Computed values

When Ge2Al2S5 in P-3m1, trigonal is calculated with LDA, the ΔH_f is -0.8 eV/atom.
When AlB5N3P3 in Cm is calculated with PBE+D3(BJ), the ΔH_f is -0.4 eV/atom.
We ran r2SCAN on Zr2Ti2CN3 in R-3m, rhombohedral and found that its ΔH_f is -1.7 eV/atom.
We ran PBEsol on YAuO3 in R32, rhombohedral and found that its ΔH_f is -1.6 eV/atom.
When Be3ZnO4 in I-42m, tetragonal is calculated with PBE+D3(BJ), the ΔH_f is -2.4 eV/atom.
When ReVS3Se in P3m1, trigonal is calculated with PBE (remark: doubtful: it includes the strain energy of another functional's geometry), the ΔH_f is -0.5 eV/atom.
When Sn2GeSiO8 in C2/m, monoclinic is calculated with LAK, the ΔH_f is -2.1 eV/atom.
We ran PET-MAD-S 1.6 (machine-learned potential) on CuAlSe2 in Amm2, orthorhombic (remark: doubtful: it includes the strain energy of another functional's geometry) and found that its ΔH_f is -0.4 eV/atom.
We ran SevenNet-l3i5 (machine-learned potential) on CuNi3Ag2Sn2 in Pmm2, orthorhombic and found that its ΔH_f is -0.1 eV/atom.
When Ge3Sn in P-6m2, hexagonal is calculated with PBE, the ΔH_f is 0.1 eV/atom.
When KBiF4 in R-3m is calculated with r2SCAN, the ΔH_f is -2.8 eV/atom.
When TaWMoP3 in R3, rhombohedral is calculated with r2SCAN (remark: doubtful: it includes the strain energy of another functional's geometry), the ΔH_f is -0.7 eV/atom.
When AgSbTe2 (Fm-3m) is measured, the formation enthalpy is -44.5 kJ/mol (298 K, EMF). We ran PBE on L10 AgSbTe2 and found that its ΔH_f is 0.0 eV/atom.
When Hf3VS8 in P2/m, monoclinic is calculated with PBE+D3(BJ), the ΔH_f is -1.5 eV/atom.
We ran MACE-MPA-0 (machine-learned potential) on Al2B3N2P3 in Cm, monoclinic and found that its ΔH_f is -0.4 eV/atom.
When W2Sn2SSe7 in P3m1 is calculated with MACE-MPA-0 (machine-learned potential) (remark: doubtful: it includes the strain energy of another functional's geometry), the ΔH_f is -0.2 eV/atom.
We ran PBE on PdPtGeSi in Pm, monoclinic (remark: doubtful: it includes the strain energy of another functional's geometry) and found that its ΔH_f is -0.5 eV/atom.
We ran vdW-DF-C09 on NaScTi2O6 in P4/mmm and found that its ΔH_f is -3.1 eV/atom.
When GaCdInO4 in R3m is calculated with MACE-MPA-0+D3(BJ) (machine-learned potential), the ΔH_f is -1.7 eV/atom.
We ran LDA on Mn2Fe5NiB4 in Pm, monoclinic and found that its ΔH_f is -0.4 eV/atom.
When LiAlPBr in P63mc is calculated with PET-MAD-S 1.6 (machine-learned potential), the ΔH_f is -0.3 eV/atom.
In the lab, ZrS2 (hexagonal, P-3m1) shows a formation enthalpy of -577.4 kJ/mol (298 K). We ran PBE on ZrS2 in P21/c (remark: doubtful: it includes the strain energy of another functional's geometry) and found that its ΔH_f is -1.5 eV/atom.
When MoPdGe in P-62m, hexagonal is calculated with PBEsol (remark: doubtful: it includes the strain energy of another functional's geometry), the ΔH_f is -0.2 eV/atom.
We ran PBE on NbZr3C2Ge2 in Cmm2 and found that its ΔH_f is -0.1 eV/atom.
We ran SevenNet-0 (machine-learned potential) on BaCuGaP2 in I-4m2 and found that its ΔH_f is -0.6 eV/atom.
We ran SevenNet-l3i5 (machine-learned potential) on Au3P in P-3m1, trigonal and found that its ΔH_f is 0.2 eV/atom.
We ran rVV10 on ScAl3N4 in P-43m, cubic and found that its ΔH_f is -1.5 eV/atom.
When Sr2Hg2CTe in P-6, hexagonal is calculated with PBE, the ΔH_f is 0.0 eV/atom.
We ran r2SCAN on Zn2SSe in P3m1, trigonal and found that its ΔH_f is -0.9 eV/atom.
We ran PBEsol+D3(BJ) on Cd3HgS2Se2 in Pm, monoclinic (remark: doubtful: it includes the strain energy of another functional's geometry) and found that its ΔH_f is -0.4 eV/atom.
When MgZnSe2 in P3m1 is calculated with PBEsol, the ΔH_f is -0.9 eV/atom.
We ran revPBE on CuInO3 in R3m (remark: doubtful: it includes the strain energy of another functional's geometry) and found that its ΔH_f is -0.8 eV/atom.